When CsBaHgBi in #216 is calculated with TPSS, the formation energy per atom is -0.57 eV/atom.